First-principles data

hexagonal Hf5Al3C [P6_3/mcm] / r2SCAN meta-GGA / width of the hyperbolic frequency range: 0.00 eV / average interband contribution to Im(ε) in the 800–2500 nm range: 31
rhombohedral Sr3Pt7Cu2 [R-3m] / r2SCAN meta-GGA / width of the hyperbolic frequency range: 0.00 eV / average interband contribution to Im(ε) in the 800–2500 nm range: 32
hexagonal Zr6GeTe2 [P-62m] / r2SCAN meta-GGA / width of the hyperbolic frequency range: 0.00 eV / average interband contribution to Im(ε) in the 800–2500 nm range: 36
Y3Zr3Rh9Si2 [P-62m] / r2SCAN meta-GGA / width of the hyperbolic frequency range: 0.00 eV / average interband contribution to Im(ε) in the 800–2500 nm range: 36